Calculated properties

Compound & System & Theory & Remark & Thermochemical threshold energy at 0 K [eV] \\
\hline
the gas-phase dissociative electron attachment e⁻ + BCl3(OH2) → BCl2(OH2) + Cl⁻ & - & CCSD(T)//ωB97X-D3(BJ) & not checked against measurements & 1.43 \\
electron-impact dissociative attachment of GeCl$_2$(NH$_2$)$_2$ gas forming GeCl(NH$_2$)$_2$ and Cl⁻ & - & r2SCAN-D4//ωB97X-D3(BJ) & not checked against measurements & 0.44 \\
reaction MgCl(SH)(g) + e⁻ → Mg(SH)⁺(g) + Cl⁻(g) + e⁻ & - & ωB97M-V//ωB97X-D3(BJ) & not checked against measurements & 8.43 \\
NH$_2$⁻ + MoO fragmentation channel in DEA to gaseous MoO(NH$_2$) & - & PBE0-D3(BJ)//ωB97X-D3(BJ) & not checked against measurements & 3.37 \\
the gas-phase dissociative ionization e⁻ + MoO2(OH) → MoO(OH) + O⁺ + 2 e⁻ & - & ωB97M-V//ωB97X-D3(BJ) & not checked against measurements & 19.94 \\
the gas-phase dissociative electron attachment e⁻ + ScCl2(NCO) → ScCl2⁻ + NCO & - & ωB97M-V//ωB97X-D3(BJ) & not checked against measurements & 3.56 \\
the gas-phase dissociative electron attachment e⁻ + Ta(NtBu)H2 → TaH2 + NtBu⁻ & - & B2GP-PLYP-D3(BJ)//ωB97X-D3(BJ) & not checked against measurements; a ground state's spin is unsure & 6.52 \\
electron-impact dissociative attachment of Ni(O)H gas forming NiO and H⁻ & - & CCSD(T)//ωB97X-D3(BJ) & not checked against measurements; a ground state's spin is unsure & 1.08 \\
the gas-phase dissociative ionization e⁻ + IrClBr2 → IrBr2 + Cl⁺ + 2 e⁻ & - & r2SCAN-D4//ωB97X-D3(BJ) & not checked against measurements & 15.82 \\
the gas-phase dissociative electron attachment e⁻ + AlCl2(OH) → AlCl(OH) + Cl⁻ & - & B2GP-PLYP-D3(BJ)//ωB97X-D3(BJ) & not checked against measurements & 1.45 \\
gas-phase dissociative electron attachment e⁻ + GaH3(NCMe) → GaH3⁻ + MeCN & NCMe: acetonitrile & r2SCAN-D4//ωB97X-D3(BJ) & not checked against measurements & 0.19 \\
gas-phase dissociative electron attachment e⁻ + Rh(acac)(chd) → Rh(acac)⁻ + chd & acac: acetylacetonato, chd: 1,3-cyclohexadiene & B2GP-PLYP-D3(BJ)//ωB97X-D3(BJ) & not checked against measurements; a ground state's spin is unsure & 3.17 \\